Calculated properties

compound, space group, case, lab value, theory, remark, result
Al₈Sn, #139, -, -, PET-MAD-S 1.6 (machine-learned potential), -, lowest optical phonon frequency at Γ (imaginary shown as negative) 79.12 cm-1
Sr₄In₆O₁₂S, #217, -, -, PBEsol, -, lowest optical phonon frequency at Γ (imaginary shown as negative) 32.91 cm-1; ⟨ε∞⟩ 3.350; direction-averaged n(0) 1.830; linear birefringence (e-ray index minus o-ray index) 0.000
HfMoZr2Si4, Pmmm, -, -, HSE06, -, lowest optical phonon frequency at Γ (imaginary shown as negative) -94.29 cm-1
semseyite (Pb₉Sb₈S₂₁), -, sheared by +2.25% between the [100] and [010] axes, -, PBEsol, -, lowest optical phonon frequency at Γ (imaginary shown as negative) 11.28 cm-1
TiV₂W, #71, -, -, MACE-MPA-0 (machine-learned potential), -, lowest optical phonon frequency at Γ (imaginary shown as negative) 163.2 cm-1
ordered Si₀.₅Sn₀.₅, #186, under biaxial strain of +1% in the (0001) plane, -, PBEsol, -, lowest optical phonon frequency at Γ (imaginary shown as negative) 46.33 cm-1
ludlockite PbFe₄As₁₀O₂₂, -, under biaxial strain of -1% in the (001) plane, -, r2SCAN+rVV10, not the ground state, lowest optical phonon frequency at Γ (imaginary shown as negative) 37.34 cm-1
CaIn₂Bi, #123, -, -, PBEsol, -, lowest optical phonon frequency at Γ (imaginary shown as negative) -33.47 cm-1
HfSiO₄ (hafnium orthosilicate), #216, -, -, HSE06, -, lowest optical phonon frequency at Γ (imaginary shown as negative) 54.43 cm-1
TaNb₂VN₄, #25, -, -, PET-MAD-S 1.6 (machine-learned potential), -, lowest optical phonon frequency at Γ (imaginary shown as negative) 176.0 cm-1
La₂SiO₅ (lanthanum monosilicate), #15, under biaxial strain of -1.5% in the (001) plane, "unstrained La2SiO5 (P21/c): refractive index = 1.855 (at 589 nm, middle principal value)", PBEsol, -, lowest optical phonon frequency at Γ (imaginary shown as negative) 43.01 cm-1; ⟨ε∞⟩ 3.635; direction-averaged n(0) 1.907
Sc₃Ir₂Mg₃, #189, -, -, HSE06, -, lowest optical phonon frequency at Γ (imaginary shown as negative) 75.99 cm-1
GaBPAs, R3m, -, -, optB88-vdW, -, lowest optical phonon frequency at Γ (imaginary shown as negative) 98.52 cm-1
Sc4CdCu2Zn, R-3m, -, -, PET-MAD-S 1.6 (machine-learned potential), -, lowest optical phonon frequency at Γ (imaginary shown as negative) 67.09 cm-1
Cs₂MoOCl₅, #107, -, -, MACE-MPA-0 (machine-learned potential), -, lowest optical phonon frequency at Γ (imaginary shown as negative) 20.08 cm-1
SnB₂TiO₆, #148, -, -, MACE-MPA-0 (machine-learned potential), -, lowest optical phonon frequency at Γ (imaginary shown as negative) -59.79 cm-1
Na₂HfF₆ (sodium hexafluorohafnate(IV)), #71, -, -, PBEsol, -, lowest optical phonon frequency at Γ (imaginary shown as negative) 26.52 cm-1
TaMnPd6, P4/mmm, -, -, PET-OMat-S (machine-learned potential), -, lowest optical phonon frequency at Γ (imaginary shown as negative) 103.7 cm-1
CoAu₂SnIn, #156, -, -, MACE-MPA-0 (machine-learned potential), -, lowest optical phonon frequency at Γ (imaginary shown as negative) 56.73 cm-1
Cd2MnReO6, Fm-3m, -, -, CHGNet 0.3.0 (machine-learned potential), -, lowest optical phonon frequency at Γ (imaginary shown as negative) -220.6 cm-1
Hg3Zn2Te5, Cm, -, -, Stillinger-Weber (force field), -, lowest optical phonon frequency at Γ (imaginary shown as negative) 41.14 cm-1
C₄H₆O₂Se₂, #2, using the C₄H₆O₂S₂ cell parameters, -, PET-OMAD-S+D3(BJ) (machine-learned potential), -, lowest optical phonon frequency at Γ (imaginary shown as negative) 43.37 cm-1
CdNi₅, #189, -, -, MACE-MPA-0 (machine-learned potential), -, lowest optical phonon frequency at Γ (imaginary shown as negative) 110.2 cm-1
Ta₃WS₆, #146, -, -, PET-OMat-S (machine-learned potential), -, lowest optical phonon frequency at Γ (imaginary shown as negative) 71.43 cm-1
Na2AlScTe4, P2/m, -, -, PBEsol, -, lowest optical phonon frequency at Γ (imaginary shown as negative) 42.29 cm-1
VNi₂Si₂, #139, -, -, SevenNet-l3i5 (machine-learned potential), -, lowest optical phonon frequency at Γ (imaginary shown as negative) 92.65 cm-1
Sc5SnS4, I4/m, -, -, PET-OMat-S (machine-learned potential), -, lowest optical phonon frequency at Γ (imaginary shown as negative) 87.66 cm-1
TlRbLa2O4, P-6m2, -, -, PBEsol, -, lowest optical phonon frequency at Γ (imaginary shown as negative) 33.26 cm-1
MnAu₂Ag₆, #2, -, -, SevenNet-l3i5 (machine-learned potential), -, lowest optical phonon frequency at Γ (imaginary shown as negative) 60.98 cm-1
Ag5Al2, I4/mmm, -, -, PET-OMat-S (machine-learned potential), -, lowest optical phonon frequency at Γ (imaginary shown as negative) 56.36 cm-1
BeHgSnSe₄, #82, -, -, PBEsol, -, lowest optical phonon frequency at Γ (imaginary shown as negative) 48.92 cm-1
HfOS, P213, -3% uniaxial strain along [001], -, PBEsol, -, lowest optical phonon frequency at Γ (imaginary shown as negative) 101.0 cm-1; ⟨ε∞⟩ 7.396; direction-averaged n(0) 2.720